Computed values

the gas-phase dissociative ionization e⁻ + SeH(vinyl) → SeH + C2H3⁺ + 2 e⁻ was studied in CCSD(T)//ωB97X-D3(BJ) (remark: not checked against measurements), where its 0 K thermochemical threshold energy equals 11.69 eV.

Within CCSD(T)//ωB97X-D3(BJ), the reaction TiHCl₂(g) + e⁻ → TiCl₂(g) + H⁻(g) (remark: not checked against measurements) is found to have a 0 K thermochemical threshold energy of 1.79 eV.

the gas-phase dissociative ionization e⁻ + GeCl2(py) → GeCl2 + pyridine⁺ + 2 e⁻ (py: pyridine) was studied in PBE0-D3(BJ)//ωB97X-D3(BJ) (remark: not checked against measurements), where its 0 K thermochemical threshold energy equals 9.95 eV.

the gas-phase dissociative ionization e⁻ + NbO(OMe)2 → NbO(OMe) + OCH3⁺ (rearranged) + 2 e⁻ was studied in B2GP-PLYP-D3(BJ)//ωB97X-D3(BJ) (remark: not checked against measurements), where its 0 K thermochemical threshold energy equals 12.16 eV.

the gas-phase dissociative ionization e⁻ + RhCp(PMe3) → RhCp⁺ + PMe3 + 2 e⁻ was studied in r2SCAN-D4//ωB97X-D3(BJ) (remark: not checked against measurements; a ground state's spin is unsure), where its 0 K thermochemical threshold energy equals 8.71 eV.

Within B2GP-PLYP-D3(BJ)//ωB97X-D3(BJ), the C₂H₃⁻ + O dissociation channel of electron attachment to an isolated CH₂CHO molecule (parent molecule: vinoxy radical) (remark: not checked against measurements) is found to have a 0 K thermochemical threshold energy of 4.77 eV.

the gas-phase dissociative ionization e⁻ + SnMe2(NH2)2 → SnMe(NH2)2⁺ + CH3 + 2 e⁻ was studied in ωB97M-V//ωB97X-D3(BJ) (remark: not checked against measurements), where its 0 K thermochemical threshold energy equals 9.14 eV.

the gas-phase ion-pair formation e⁻ + Al(NEtMe)2 → Al(NEtMe)⁺ + NEtMe⁻ + e⁻ was studied in ωB97M-V//ωB97X-D3(BJ) (remark: not checked against measurements), where its 0 K thermochemical threshold energy equals 8.84 eV.

the gas-phase EI fragmentation pathway TiCl₄(PH₃) + e⁻ → [TiCl₄]⁺ + PH₃ + 2e⁻ was studied in PBE0-D3(BJ)//ωB97X-D3(BJ) (remark: not checked against measurements), where its 0 K thermochemical threshold energy equals 11.39 eV.

Within ωB97M-V//ωB97X-D3(BJ), the gas-phase ion-pair dissociation e⁻ + CF₄ → CF₃⁺ + F⁻ + e⁻ (remark: not checked against measurements) is found to have a 0 K thermochemical threshold energy of 11.17 eV.

the gas-phase dissociative ionization e⁻ + TaOF → TaO + F⁺ + 2 e⁻ was studied in PBE0-D3(BJ)//ωB97X-D3(BJ) (remark: not checked against measurements), where its 0 K thermochemical threshold energy equals 23.37 eV.

Within ωB97M-V//ωB97X-D3(BJ), Cl⁺ fragment ion production via e⁻ + CCl₂Br₂ → CClBr₂ + Cl⁺ + 2e⁻ in the gas phase is found to have a 0 K thermochemical threshold energy of 15.92 eV.